First-principles data

methylated amorphous SiO2 with 2.8 Si-CH3/nm² and 1.4 OH/nm² (model of SiOCH), reaction O-H* + Hf(NEtMe)4 → O-Hf(NEtMe)3* + HNEtMe (Hf(NEtMe)4 = tetrakis(ethylmethylamido)hafnium), 1.45 nm² of surface per supercell; ωB97M-V//r2SCAN+rVV10 (remark: not checked against measurements; one patch of a glass that a learned potential made; the slab may have a lower form); energy of the adsorbed products relative to the separated reactants -2.63 eV; energy of the separated products relative to the separated reactants -1.50 eV; overall energy change from isolated reactants to isolated products (with annealing of the surface) -1.64 eV; ΔE_des (gaseous product) 1.13 eV
dissociation of adsorbed CH2C into adsorbed CHC and H on Ru(10-11); rev-vdW-DF2 (remark: not checked against measurements); energy change of the surface reaction, each species adsorbed on its own -0.31 eV
fluorosilicate glass (SiOF) with 7 atomic percent fluorine (model composition Si36F8O68), reaction Si-O + NH3 → Si-NH2 + H-O of one molecule with one Si-O bond, site-averaged over 3 representative bonds; rev-vdW-DF2 on r2SCAN+rVV10 geometries (remark: the same calculation in r2SCAN+rVV10 missed its lab check on reaction energies; the glass is a bond-switching model); reaction energy ΔE referenced to the isolated molecule and the bare glass, negative if favorable 0.79 eV
clean Si(001)-2×1, with one As atom in the nearest like top site that isn't bonded to the site, reaction PH3(g) → PH2* + H* (dissociative adsorption) at the two atoms of one dimer (bare Si and bare Si), 2.36 nm² cell; HSE06-D3(BJ)//r2SCAN+rVV10 (remark: not checked against measurements); reaction energy ΔE, separated reactants → product -2.48 eV
Ir(hfac)(CO)2* → Ir(CO)2* + hfac* on the Ir(211) surface, hfac: hexafluoroacetylacetonate; RPBE//rev-vdW-DF2 (remark: this method puts whole depositions too far uphill); energy change of the surface reaction, each species adsorbed on its own -1.18 eV
SiO* + * → O* + Si* on Al/Rh-terminated RhAl(110), with * a surface site; r2SCAN+rVV10//rev-vdW-DF2 (remark: not checked against measurements); energy change of the surface reaction, each species adsorbed on its own 0.42 eV
Hf(NH2)I* → Hf(NH)I* + H* on Hf/N-terminated HfN(100); r2SCAN+rVV10//rev-vdW-DF2 (remark: this method puts whole depositions too far uphill; the program warned about an electronic state); energy change of the surface reaction, each species adsorbed on its own -0.55 eV
reaction Al(EtCp)Cl2* → Al(EtCp)Cl* + Cl* on Al/Co-terminated CoAl(110); rev-vdW-DF2 (remark: this method puts whole depositions too far uphill); energy change of the surface reaction, each species adsorbed on its own -0.14 eV
detachment of the CCHCHCHCH ring from Mo(cyclo[CCHCHCHCH])(CH2CHCH2)(CO)2* on Mo(321), with the ring and Mo(CH2CHCH2)(CO)2 both remaining adsorbed; r2SCAN+rVV10//rev-vdW-DF2 (remark: this method puts whole depositions too far uphill); energy change of the surface reaction, each species adsorbed on its own -0.90 eV
reaction Pt(CH3)* + H* → Pt* + CH4* on Pt(111); r2SCAN+rVV10//rev-vdW-DF2 (remark: this method puts whole depositions too far uphill); energy change of the surface reaction, each species adsorbed on its own 0.49 eV
B2* dissociation into 2 B* on the Co/Si-terminated CoSi(100) surface; r2SCAN+rVV10//rev-vdW-DF2 (remark: not checked against measurements; the surface itself rearranges; the slab's lower magnetic state isn't used); energy change of the surface reaction, each species adsorbed on its own 1.77 eV
a-HfO2 with a surface OH coverage of 6.7 per nm², reaction BuPO3H2 → PC4H10O3* + H* (BuPO3H2 = butylphosphonic acid), 1.19 nm² of surface per supercell; HSE06-D3(BJ)//r2SCAN+rVV10 (remark: not checked against measurements; one patch of a glass that a learned potential made); energy of the adsorbed products relative to the separated reactants -2.59 eV
reaction CH3CH2CH* → CH3CH2C* + H* on Si-terminated ZrSi2(021) (axes c < a < b); rev-vdW-DF2 (remark: not checked against measurements); energy change of the surface reaction, each species adsorbed on its own -0.31 eV
bare W(110) surface, reaction [C3H9O3Si]* + HfCl4 → Cl* + [C3H9O3Si]HfCl3* at a full inhibitor layer of trimethoxy(phenyl)silane (bound by SiPh(OMe)3 → SiC9H13O3* + ½ H2; 1.3 per nm²), 1.48 nm² of surface per supercell; r2SCAN+rVV10 (remark: not checked against measurements); energy of the adsorbed products relative to the separated reactants -1.84 eV
the reaction Si2Cl6* → 2 SiCl3* on Si-terminated tetragonal MoSi2(112); r2SCAN+rVV10//rev-vdW-DF2 (remark: not checked against measurements); energy change of the surface reaction, each species adsorbed on its own -1.85 eV
Si(100)-(2×1) surface with every surface dimer terminated by one F per atom, etch step (*Si)2(*SiF)SiF + H(g) → (*Si)(*SiF)SiHF + *Si• (H• breaking the Si-Si back bond), periodic surface cell, 1.18 nm² in area; HSE06-D3(BJ)//r2SCAN+rVV10 with a ωB97M-V cluster correction (remark: not checked against measurements); ΔE_rxn (separated reactants → product) -1.08 eV